formula & symmetry & system & theory & remark & result \\
\hline
(100) intermetallic MgLaCu2Al surface & I-4m2 & 4.1 Å film & PBEsol & doubtful & density of states within about 0.2 eV of the Fermi level 1.060 states/eV per atom \\
Sb6SeTe8 & C2/m & nanosheet, 1 layer & HSE06+D3 & - & mean distance to the nearest neighbour 2.984 Å; height between the outermost atoms 7.316 Å; lattice constant a 4.210 Å; lattice constant b 21.94 Å \\
intermetallic SrMgPd2Ga & I-4m2 & - & HSE06 & - & theoretical band gap 0.00 eV \\
Sn2GeSi2 & C2/m & - & LDA & doubtful: it includes the strain energy of another functional's geometry & energy of formation 0.10 eV/atom \\
(10-10) intermetallic Ti5In surface & P-62m & 4.4 Å film & PBEsol & - & work function 3.57 eV \\
AgCd2AlSe4 & I-42m & (100) surface, 12.0 Å film & PBEsol & - & surface energy 0.56 J/m2 \\
intermetallic Zr5AlSn3 & P6_3/mcm & - & SG4 & - & density of states within about 0.4 eV of the Fermi level 0.670 states/eV per atom \\
ScGe2TaO8 & I-4 & Mo_Ta center, 1 in 4 & SOGGA & doubtful: it includes the strain energy of another functional's geometry & substitution energy 4.16 eV \\
Cu7BiO12 & Im-3 & neutral Bi-on-Cu antisite (6-fold site), 40-atom cell, from the pure elements & r2SCAN & - & defect formation energy -0.69 eV \\
intermetallic ZrZn3 & P6_3/mmc & - & r2SCAN+SOC & - & density of states within about 0.2 eV of the Fermi level 0.382 states/eV per atom \\
intermetallic MgAl2 & Fddd & Zn_Al center (next to 8 Al and 4 Mg), 1 in 16 & PET-OMAD-S (machine-learned potential) & - & substitution energy -0.02 eV \\
(11-20) KPF6 surface & R-3 & 14.6 Å film & r2SCAN+D3(BJ)-ATM & - & electron affinity 1.11 eV \\
Sc2ZrNiCu2AlGa2 & Amm2 & - & r2SCAN & doubtful: the cell and its end members may not have kept one structure & energy of mixing from Sc2ZrNiCu2Al3 and Sc2ZrNiCu2Ga3 in the Amm2 structure -0.803 meV/atom \\
sodium lanthanum thallium telluride NaLa2TlTe4 & P2/m & Cd_Tl center, 1 in 4 & vdW-DF-cx & doubtful & net spin moment of the cell 0.307 μB; largest spin moment on one atom 0.125 μB \\
hafnium zirconium titanium oxide Hf4Zr3TiO4 & Cm & - & vdW-DF-cx & - & theoretical band gap 0.00 eV \\
Na2HgF4 & C2/m & - & r2SCAN & - & shortest distance between two atoms 2.153 Å \\